With r2SCAN, we obtain for an In atom (bonded to 6 O at 2.07 to 2.42 Å) in amorphous In-Zn oxide (In:Zn = 1:5) (defect-free, quenched sample 5) (remark: such values missed their lab check, which had only other elements; a learned potential made the glass) a quadrupole coupling C_Q of ¹¹⁵In of -294 MHz and a field-gradient asymmetry η of 0.51.

Calculations on an In atom (bonded to 4 O; to 5 O without the defect; 2.45 Å from the defect) at an O vacancy (charge 0; the missing O was bonded to 1 In, 1 Ga and 1 Zn; nearest metals Ga at 1.6 Å, Zn at 1.8 Å, In at 2.5 Å, Zn at 3.2 Å and Ga at 3.3 Å) in amorphous indium gallium zinc oxide with an atomic ratio of In:Ga:Zn = 1:2:1 with r2SCAN (remark: such values missed their lab check, which had only other elements; a learned potential made the glass) yield a quadrupole coupling C_Q of ¹¹⁵In of -225 MHz and a field-gradient asymmetry η of 0.20.

Calculations on an In atom (bonded to 6 O at 2.09 to 2.49 Å) in amorphous oxide of In and Zn in the atomic ratio 5:1 (defect-free, melt-quenched sample 5) with r2SCAN (remark: such values missed their lab check, which had only other elements; a learned potential made the glass) yield a quadrupole coupling C_Q of ¹¹⁵In of -183 MHz and a field-gradient asymmetry η of 0.02.

Calculations on an In atom (bonded to 5 O; 3.89 Å from the defect) at an O vacancy (charge 0; the missing O was bonded to 4 Zn; nearest metals Zn at 1.2 Å, Zn at 1.5 Å, Zn at 2.6 Å, Zn at 3.0 Å and Zn at 3.0 Å) in amorphous oxide of In and Zn in the atomic ratio 1:3 with LAK on r2SCAN geometries (remark: such values missed their lab check, which had only other elements; a learned potential made the glass; it may ionize in a larger cell; includes a lasting rearrangement of the glass) yield a quadrupole coupling C_Q of ¹¹⁵In of 143 MHz.

Calculations on an In atom (bonded to 6 O; 3.96 Å from the defect) at an O vacancy (charge +2; the missing O was bonded to 3 In; nearest metals In at 2.1 Å, In at 2.5 Å, In at 2.8 Å, Zn at 3.0 Å and Zn at 3.3 Å) in amorphous In-Zn oxide (In:Zn = 2:1) with HSE06 on r2SCAN geometries (remark: such values missed their lab check, which had only other elements; a learned potential made the glass; includes a lasting rearrangement of the glass) yield a quadrupole coupling C_Q of ¹¹⁵In of 321 MHz.

With r2SCAN, we obtain for an In atom (bonded to 5 O at 2.02 to 2.30 Å) in amorphous oxide of In and Ga in the atomic ratio 2:1 (defect-free, melt-quenched sample 4) (remark: such values missed their lab check, which had only other elements; a learned potential made the glass) a quadrupole coupling C_Q of ¹¹⁵In of -342 MHz and a field-gradient asymmetry η of 0.59.

With HSE06 on r2SCAN geometries, we obtain for an In atom (bonded to 5 O; 3.22 Å from the defect) at an O vacancy (charge 0; the missing O was bonded to 1 In and 2 Ga; nearest metals Ga at 1.7 Å, Ga at 1.8 Å, In at 2.6 Å, In at 3.2 Å and Zn at 3.5 Å) in amorphous indium gallium zinc oxide with an atomic ratio of In:Ga:Zn = 2:3:1 (remark: such values missed their lab check, which had only other elements; a learned potential made the glass) a quadrupole coupling C_Q of ¹¹⁵In of 137 MHz.

With LAK on r2SCAN geometries, we obtain for an In atom (bonded to 5 O and 1 H; to 5 O without the defect; 2.19 Å from the defect) at an O vacancy holding one H (charge -1; as H on metal; the missing O was bonded to 3 In and 1 Ga; nearest metals In at 2.2 Å, In at 2.6 Å, Ga at 2.7 Å, In at 2.8 Å and In at 3.3 Å) in amorphous indium gallium zinc oxide with an atomic ratio of In:Ga:Zn = 5:1:6 (remark: such values missed their lab check, which had only other elements; a learned potential made the glass; it may ionize in a larger cell; metals trap two of the electrons, and in HSE06 such forms are almost never as stable as charge +1) a quadrupole coupling C_Q of ¹¹⁵In of 212 MHz.

Calculations on an In atom (bonded to 5 O at 2.05 to 2.24 Å) in amorphous In-Ga-Zn oxide (In:Ga:Zn = 4:1:1) (defect-free, quenched sample 7) with HSE06 on r2SCAN geometries (remark: such values missed their lab check, which had only other elements; a learned potential made the glass) yield a quadrupole coupling C_Q of ¹¹⁵In of 119 MHz.

With HSE06 on r2SCAN geometries, we obtain for an In atom (bonded to 6 O at 2.14 to 2.26 Å) in amorphous oxide of In and Zn in the atomic ratio 1:1 (defect-free, melt-quenched sample 5) (remark: such values missed their lab check, which had only other elements; a learned potential made the glass) a quadrupole coupling C_Q of ¹¹⁵In of -86 MHz.

With HSE06 on r2SCAN geometries, we obtain for an In atom (bonded to 5 O; 3.67 Å from the defect) at an O vacancy holding one H (charge -1; as H on metal; the missing O was bonded to 4 In; nearest metals In at 1.9 Å, In at 2.1 Å, In at 2.4 Å, In at 2.9 Å and Ga at 3.5 Å) in amorphous In-Ga-Zn oxide (In:Ga:Zn = 3:2:1) (remark: such values missed their lab check, which had only other elements; a learned potential made the glass; it may ionize in a larger cell; metals trap two of the electrons, and in HSE06 such forms are almost never as stable as charge +1) a quadrupole coupling C_Q of ¹¹⁵In of 277 MHz.

With HSE06 on r2SCAN geometries, we obtain for an In atom (bonded to 5 O; 3.07 Å from the defect) at an O vacancy holding one H (charge +1; as H on metal; the missing O was bonded to 1 In and 3 Zn; nearest metals Zn at 1.7 Å, Zn at 2.0 Å, Zn at 2.3 Å, In at 2.8 Å and In at 3.1 Å) in amorphous oxide of In and Zn in the atomic ratio 1:2 (remark: such values missed their lab check, which had only other elements; a learned potential made the glass; includes a lasting rearrangement of the glass; the sign means little, as η is near 1) a quadrupole coupling C_Q of ¹¹⁵In of 148 MHz.

With HSE06 on r2SCAN geometries, we obtain for an In atom (bonded to 6 O; 3.97 Å from the defect) at an O vacancy holding one H (charge +1; as H on metal; the missing O was bonded to 1 In, 2 Ga and 1 Zn; nearest metals Ga at 1.8 Å, Zn at 1.8 Å, In at 2.2 Å, Ga at 2.9 Å and In at 3.7 Å) in amorphous indium gallium zinc oxide with an atomic ratio of In:Ga:Zn = 2:1:1 (remark: such values missed their lab check, which had only other elements; a learned potential made the glass) a quadrupole coupling C_Q of ¹¹⁵In of 144 MHz.

Calculations on an In atom (bonded to 6 O at 2.15 to 2.28 Å) in amorphous oxide of In and Ga in the atomic ratio 1:2 (defect-free, melt-quenched sample 4) with r2SCAN (remark: such values missed their lab check, which had only other elements; a learned potential made the glass) yield a quadrupole coupling C_Q of ¹¹⁵In of -109 MHz and a field-gradient asymmetry η of 0.82.

Calculations on an In atom (bonded to 5 O; 2.22 Å from the defect) at an O vacancy (charge +2; the missing O was bonded to 2 In and 1 Zn; nearest metals Zn at 1.9 Å, In at 2.2 Å, In at 2.3 Å, In at 3.2 Å and In at 3.5 Å) in amorphous In-Ga-Zn oxide (In:Ga:Zn = 10:1:1) with LAK on r2SCAN geometries (remark: such values missed their lab check, which had only other elements; a learned potential made the glass) yield a quadrupole coupling C_Q of ¹¹⁵In of 187 MHz.

Calculations on an In atom (bonded to 6 O at 2.05 to 2.40 Å) in amorphous In-Ga-Zn oxide (In:Ga:Zn = 1:4:1) (defect-free, quenched sample 5) with r2SCAN (remark: such values missed their lab check, which had only other elements; a learned potential made the glass) yield a quadrupole coupling C_Q of ¹¹⁵In of -285 MHz and a field-gradient asymmetry η of 0.35.